DFT results

| Formula | Space group | System | Functional | Remark | Result |
|---|---|---|---|---|---|
| monoclinic HfO$_2$ | #14 | Sc$_\text{Hf}$-S$_\text{O}$, charge 0, spin 1/2, on the O site with 3 Hf at a mean 2.08 Å, about C1 symmetry, nucleus: Sc with 6 O at 2.06 to 2.39 Å and 1 S at 2.41 Å, part of the defect, 2.41 Å from the atom with the most spin | r2SCAN on HSE06 geometries | transition-metal guests' couplings missed their lab check; this charge is never the stable one | isotropic ⁴⁵Sc hyperfine coupling a 13.9 MHz; axial ⁴⁵Sc hyperfine coupling b (A∥ = a + 2b) 4.97 MHz |
| HfO$_4$Zr | #7 | N$_\text{O}$-Al$_\text{Zr}$, polar orthorhombic phase, Hf and Zr in alternate (001) planes, charge +3, spin 1/2, on the O site with 1 Hf and 2 Zr at a mean 2.11 Å, about C1 symmetry, nucleus: Hf with 7 O at 2.10 to 2.25 Å, 3.17 Å from the atom with the most spin | PBEsol on HSE06 geometries | - | net spin on the atom (in its Voronoi cell) 0.006 electrons |
| amorphous InGaZnO$_4$ with a surface OH density of 6.9 nm⁻² | - | surface Ga atom (bonded to 3 O, and to N of the adsorbate; 1.0 Å below the adsorbate-free surface's top heavy atom) beside the adsorbed product of the step O-H* + O-Zr(NMe2)3* → (O)2Zr(NMe2)2* + HNMe2 (earlier: Zr(NMe2)4 binds at O-H and loses NMe2 as HNMe2), adsorbed at a surface density of 0.86 × 10¹⁴ per cm² | r2SCAN on r2SCAN+rVV10 geometries | one small patch, and a learned potential made the glass; the surface is metastable, as it has a lower form; the product may have lower forms | Bader charge of Ga (ground state) 1.79 e; Bader charge of Ga (with the core hole, counting its charge) 2.13 e |
| La impurity at the Sigma 3 (111) symmetric tilt boundary about [1$\bar{1}$0] in bcc Mo | - | substitutional at the most open Mo site, one solute per 0.69 nm² | r2SCAN | this method missed its lab check | segregation energy from a substitutional site in bulk Mo (negative if bound) -1.66 eV |
| (111) face of bare silver | - | ordered monolayer of the alcohol C8H18O (R-OH → RO* + ½ H2, R = octyl), 2-molecule cell, 3.97 molecules/nm² | optB88-vdW on rev-vdW-DF2 geometries | not checked against measurements | reaction energy per molecule (from the uncoated surface and the gas, negative if favourable) -0.66 eV |
| SiHCl2 adsorbed on Ru/Si-terminated CsCl-type RuSi(110) precovered with 12.3 F per nm² | - | 0.97 nm² cell | rev-vdW-DF2 | the surface itself rearranges; the layer rearranges into a lower form than its reference; an adsorbed state may be short-lived; the layer has a lower arrangement that the search missed; may include a further rebuilding of the surface | shortest bond from adsorbate Si to surface Ru 2.44 Å; shortest bond from adsorbate Si to surface Si 2.84 Å; shortest bond from adsorbate H to surface Ru 1.67 Å; longest Cl-Si bond length within the adsorbate 2.12 Å; Si-H bond length within the adsorbate 1.78 Å |
| amorphous Si3N4 with 4.3 NH2 and 4.3 NH per nm² | - | etch step (*N)3Si(NH2) + HCl(g) → (*N)2SiCl(NH2) + *NH (HCl breaking the Si-N back bond), Si site with initial Si–N bond lengths of 1.73, 1.73, 1.79 and 1.79 Å, cell area 1.16 nm² | r2SCAN+rVV10 | not checked against measurements; one patch of a glass that a learned potential made; one site of one small amorphous model; the surface is metastable, as it has a lower form | reaction energy (from the separated reactants to the product, at the best site found) -1.45 eV |
| wurtzite GaN | #186 | V$_\text{Ga}$-Mn$_\text{Ga}$, charge +2, spin 5/2, about Cs symmetry, nucleus: Ga with 4 N at 1.93 to 1.95 Å, 5.17 Å from the atom with the most spin | DD-PBE0 on HSE06 geometries | a state with opposed spins is lower; the ground state is unsure; the isotropic part lacks core polarization | isotropic ⁶⁹Ga hyperfine coupling a -19.7 MHz; axial ⁶⁹Ga hyperfine coupling b (A∥ = a + 2b) 0.22 MHz |
| amorphous In-Ga-Zn-O (In:Ga:Zn = 3:1:2) | - | Zn atom (bonded to 4 O; 2.95 Å from the defect) at an O vacancy (charge +2; the missing O was bonded to 2 In and 1 Zn; nearest metals Zn at 2.2 Å, In at 2.6 Å, In at 2.6 Å, Zn at 2.9 Å and In at 3.1 Å) | LAK on r2SCAN geometries | such values missed their lab check; a learned potential made the glass | quadrupole coupling C_Q of ⁶⁷Zn 20.3 MHz |
| amorphous GaZnO_x (Ga/Zn = 2/1) | - | Ga atom (bonded to 4 O; 3.55 Å from the defect) at an O vacancy holding two H (charge +2; as one H on metal and a hydroxyl; the missing O was bonded to 2 Ga and 1 Zn; nearest metals Ga at 1.7 Å, Zn at 2.0 Å, Ga at 2.5 Å, Zn at 2.9 Å and Ga at 3.1 Å) | r2SCAN | such values missed their lab check; a learned potential made the glass; includes a lasting rearrangement of the glass | quadrupole coupling C_Q of ⁷¹Ga 9.9 MHz; field-gradient asymmetry η 0.59 |
| W diffusion along the coincidence interface of Ru(0001) with bcc Ta(110) | - | heterointerface cell of 6:5 surface cells at 19.5°, Ta lattice strained to fit by 0.2% and -1.8% | PBEsol | the same calculation in r2SCAN missed its lab check; an idealized interface; metastable, as the host can rebuild around the defect | energy of the pair of substitutional W and a vacancy on Ru sites above the most stable state of W there 1.94 eV |
| amorphous GaZnO_x (Ga/Zn = 1/2) | - | O atom (bonded to 2 Ga and 1 Zn at 1.86 to 1.97 Å), defect-free quenched configuration #5 | HSE06 on r2SCAN geometries | such values missed their lab check; a learned potential made the glass | quadrupole coupling C_Q of ¹⁷O 4.91 MHz |